Computed values

r2SCAN+rVV10 gives the reaction O-H* + O-ZrCl3* → (O)2ZrCl2* + HCl (later ligand exchange; following O-H* + ZrCl4 → O-ZrCl3* + HCl; the grafted Zr is bonded to one O and one OH of the surface) on a-InGaZnO₄ surface, OH coverage 6.9 nm⁻² (lateral cell area of 1.16 nm²) (remark: this method missed its lab check on barriers; a higher saddle may lie on the way; a lower path may exist; no saddle was found; one patch of a glass that a learned potential made) a forward reaction barrier, Ea,fwd of 1.53 eV.
RPBE//r2SCAN+rVV10 gives the etch step (*N)2(*NH)Si(NH2) + HF(g) → (*N)2SiF(NH2)···*NH2 (HF adding across the Si-N back bond (to *NH), with a neighbouring group of the surface as the proton's relay) on β-Si₃N₄ (0001) slab with 6.0 surface NH₂ and 6.0 surface NH per square nanometer (A = 1.50 nm² per surface cell) (remark: r2SCAN+rVV10 missed its lab check on barriers) an activation barrier relative to the adsorbed state of 1.66 eV, a transition-state energy vs. reactants at infinite separation of 1.16 eV and an activation energy of the reverse reaction of 0.30 eV.
r2SCAN+rVV10 gives the reaction Ru(PhEt)(Et-chd) → Ru(PhEt)* + Et-chd (Ru(PhEt)(Et-chd) = (1-ethyl-1,4-cyclohexadiene)(ethylbenzene)ruthenium) at a full inhibitor layer of acetic acid (bound by AcOH + OH* → C2H3O2* + H2O; 3.4 per nm²), less one molecule per cell, on amorphous SiO2 with 4.1 OH per nm² (1.45 nm² cell) (remark: not checked against measurements; crowded by its periodic images; from a constrained structure, not a true saddle; one patch of a glass that a learned potential made; the constraint may raise the top; the slab has a lower form; the true top may be higher) an activation energy from the adsorbed state of 2.58 eV.
r2SCAN+rVV10 gives the ligand transfer O* + SOCl2 → O-SOCl* + Cl*, which hands Cl to a top Hf atom (originally bonded to 6 O) on bare monoclinic HfO2(-111) (1.31 nm² cell) (remark: not checked against measurements; a higher saddle may lie on the way; the ligand ends on another atom; the saddle covers only a later part of the step) an activation barrier relative to the adsorbed state of 0.07 eV, a transition-state energy vs. reactants at infinite separation of -1.24 eV and an Ea,overall (largest rise from any state to a later one) of 0.07 eV.
r2SCAN+rVV10 predicts that the reaction O-H* + MoOCl4 → O-MoOCl3* + HCl on amorphous Ta₂O₅ with 4.7×10¹⁴ OH/cm² (slab cell with a surface area of 1.27 nm²) (remark: this method missed its lab check on barriers; a lower path may exist; a proton moves first, over the path's highest saddle; includes a surface proton's move; one patch of a glass that a learned potential made; other bonds change too; the slab has a lower form) has an activation energy from the adsorbed state of 0.24 eV.
ωB97M-V//r2SCAN+rVV10 gives the reaction SnCl4 → SnCl3* + Cl* (opening one of the surface's Si-Si bonds) on H-capped silicon (100)-(2×1) surface, one H on each atom of the dimers (slab cell with a surface area of 1.18 nm²) (remark: r2SCAN+rVV10 missed its lab check on barriers; other bonds change too) an activation energy from the adsorbed state of 1.48 eV and an ETS − E(separated reactants) of 0.98 eV.
rev-vdW-DF2//r2SCAN+rVV10 predicts that the etch step *NH + HF(g) → F (on 1 Ga) + *NH-H (HF splitting its H-F bond; once the site has reacted with 1 HF) on GaN(101̄0) (clean surface) (0.99 nm² slab model) (remark: not checked against measurements; a higher saddle may lie on the way) has an activation barrier relative to the adsorbed reactants of 0.95 eV, a relative TS energy (separated reactants = 0) of -0.14 eV and a reverse barrier height of 1.09 eV.
rev-vdW-DF2//r2SCAN+rVV10 gives the reaction O-H* + GaCl3 → O-GaCl2* + HCl (first ligand exchange) on hexagonal wurtzite ZnO(0001) surface hydroxylated with 5.6 bridge-bonded OH per nm² (lateral cell area of 1.08 nm²) (remark: r2SCAN+rVV10 missed its lab check on barriers; the polar slab has an unscreened field; the saddle may be that of another motion) an activation energy from an intermediate of 1.84 eV, a saddle-point energy relative to the separated reactants of -1.59 eV, a reverse barrier relative to an intermediate state of 1.19 eV and an overall activation energy, largest rise from any state to a later one, with desorption included of 2.24 eV.
RPBE//r2SCAN+rVV10 predicts that the reaction GeH3* → GeH2* + H* (decomposition of an adsorbed fragment; the group's H moves to a surface Ge atom that is bonded to its site, and its Ge atom bonds to a surface Ge atom that is bonded to its site) at neighbouring atoms of two dimers in one row (Ge-GeH3 and Ge-H) on clean Ge(001)-(2×1) apart from the reaction site (lateral cell area of 2.56 nm²) (remark: r2SCAN+rVV10 missed its lab check on barriers; a state with two lone dangling bonds may have a lower, spin-polarized form) has a forward reaction barrier, Ea,fwd of 0.60 eV and an activation energy of the reverse reaction of 0.24 eV.
rev-vdW-DF2//r2SCAN+rVV10 gives the reaction AsH3(g) → AsH2* + H* (dissociative adsorption) at the two atoms of one dimer (bare As and bare As) on clean GaAs(001)-c(4×4)β (the dimer is the middle one of its block, 1.28 nm² cell) (remark: r2SCAN+rVV10 missed its lab check on barriers) an activation barrier relative to the adsorbed state of 1.54 eV, a saddle-point energy relative to the separated reactants of 1.30 eV and an Ea,overall (largest energy increase from any state to a later one) of 1.54 eV.
rev-vdW-DF2//r2SCAN+rVV10 gives the reaction C5H13O2Si* → C3H7* + C2H6O2Si* at a full inhibitor layer of trimethoxy(propyl)silane (bound by Si(nPr)(OMe)3 → SiC5H13O2* + CH2O* + ½ H2; 2.0 per nm²) on clean Mo(110) surface (slab cell with a surface area of 1.54 nm²) (remark: r2SCAN+rVV10 missed its lab check on layers' densities and losses; a higher saddle may lie on the way) an activation energy (E_act) of 0.86 eV.
RPBE//r2SCAN+rVV10 predicts that the reaction C2H2(g) → C2H2* (addition to dangling bonds; one C atom bonds to each site) at neighbouring atoms of two dimers in one row (bare Ge and bare Ge) on clean Si(001) 2×1 (lateral cell area of 2.36 nm²) (remark: r2SCAN+rVV10 missed its lab check on barriers; a state with two lone dangling bonds may have a lower, spin-polarized form) has an activation barrier relative to the adsorbed state of 0.20 eV, a saddle-point energy relative to the separated reactants of 0.14 eV and an activation energy of the reverse reaction of 1.23 eV.
RPBE//r2SCAN+rVV10 gives the ligand transfer O* + BF3 → O-BF2* + F*, which hands F to a top In atom (originally bonded to 5 O) on bare bixbyite In2O3(111) (1.78 nm² cell) (remark: not checked against measurements; the ligand ends on another atom) an activation barrier relative to the adsorbed state of 0.23 eV, a transition-state energy vs. reactants at infinite separation of -0.60 eV and an activation energy of the reverse reaction of 0.28 eV.
r2SCAN on r2SCAN+rVV10 geometries gives the reaction Si-O + H2O → Si-OH + H-O of one molecule with one Si-O bond in P-doped silica glass (PSG, atomic P/Si = 1/8, Si₃₂P₄O₇₄ supercell) (avg. over 3 typical bond sites) (remark: barely checked against measurements; the glass is a bond-switching model; probably about 0.2 eV too low, to judge by coupled cluster on molecules) an activation barrier ΔE‡ referenced to the molecule's most stable precursor state at the bond of 1.79 eV.
ωB97M-V//r2SCAN+rVV10 predicts that the reaction Hf(MeCp)2Me2 → Hf(MeCp)2Me* + Me* (Hf(MeCp)2Me2 = dimethylbis(methylcyclopentadienyl)hafnium) on amorphous Al₂O₃ with 7.2×10¹⁴ OH/cm² (slab cell with a surface area of 2.22 nm²) (remark: r2SCAN+rVV10 missed its lab check on barriers; a lower path may exist; includes a surface proton's move; one patch of a glass that a learned potential made; the slab has a lower form) has an activation energy from the adsorbed state of 0.98 eV.
RPBE//r2SCAN+rVV10 gives the reaction BuSH → SH* + C4H9* (BuSH = butanethiol) on Ru(0001) at full monolayer H* coverage on fcc sites (slab cell with a surface area of 1.01 nm²) (remark: r2SCAN+rVV10 missed its lab check on barriers) an activation energy from the adsorbed state of 1.77 eV and an ETS − E(separated reactants) of 2.18 eV.